r2SCAN+rVV10 predicts that Ge substituting for S in 2H-NbS2 (P63/mmc) (6.25% Ge) has a density of states within about 0.4 eV of the Fermi level of 0.461 states/eV per atom.
r2SCAN gives a V_K^× center (9-fold site) in CdK6Te4 (P63mc, No. 186) (44-atom host supercell) (remark: doubtful: the moment doesn't fit the electron count, so bands are partly filled on this k-mesh) a net spin moment of the cell of 0.506 μB and a largest spin moment on one atom of 0.049 μB.
HSE12s+SOC gives the (010) surface of GaAl2P2Sb (Cm) (6.0 Å film) a calculated band gap of 0.86 eV.
mBEEF predicts that the (100) surface plane of CdAs2 (Pna21, No. 33) (thickness t = 10.3 Å) has an ionization potential of 4.91 eV.
r2SCAN+SOC gives InGaNSb (Pmn21) a calculated band gap of 0.00 eV.
r2SCAN gives the (100) surface of SrIr2In2 (P4/nmm) (9.0 Å film) a density of states within about 0.2 eV of the Fermi level of 0.601 states/eV per atom.
r2SCAN+rVV10 predicts that Cu6YGe2 (P4/mmm, No. 123) has a density of states within about 0.4 eV of the Fermi level of 0.308 states/eV per atom.
PBEsol gives InNi2O4 (I41/amd, No. 141) a lattice constant a of 5.981 Å and a lattice constant c of 8.450 Å.
r2SCAN gives the (110) surface of inverse Heusler Fe2CoSi (F-43m) (5.9 Å film) a density of states within about 0.2 eV of the Fermi level of 0.600 states/eV per atom, a spin polarisation near the Fermi level of -40.74 % and a largest spin moment on one atom of 2.998 μB.
PET-OMat-S (machine-learned potential) gives ordered CuAl0.5Ga0.5SeTe (C2, No. 5) a bulk modulus of 53 GPa.
SOGGA predicts that the (010) surface plane of ordered Cd0.4Hg0.4Zn0.2S (Cm, No. 8) (thickness t = 6.1 Å) has a calculated smallest direct gap of 1.427 eV.
optPBE-vdW gives Bi2V3Hf (Cmcm, No. 63) (remark: doubtful) a density of states within about 0.4 eV of the Fermi level of 0.696 states/eV per atom, a spin polarisation near the Fermi level of -27.27 % and a largest spin moment on one atom of 0.747 μB.
r2SCAN gives a Zr_Zn center in spinel Ga2ZnO4 (Fd-3m, No. 227) (on 1 of 8 sublattice sites) a lattice constant a of 8.416 Å, a mean distance from the doped site to its 4 nearest neighbours of 1.975 Å and a change in volume per atom of 3.193 %.
r2SCAN+D3(BJ) gives a 2D form of SnNbS2Se2 (C2/m, No. 12) (2 layers thick) a mean distance to the nearest neighbour of 2.540 Å, a height between the outermost atoms of 9.231 Å and a mean spacing of the layers of 5.994 Å.
HSE06 gives an As_Si center in PtIrSi (F-43m, No. 216) (on 1 of 8 sublattice sites) a density of states within about 0.4 eV of the Fermi level of 0.245 states/eV per atom.
LDA gives a Re_Mg center in alpha-Mg2C3 (x_Re = 6.25%) (remark: doubtful) a net spin moment of the cell of 0.098 μB and a largest spin moment on one atom of 0.044 μB.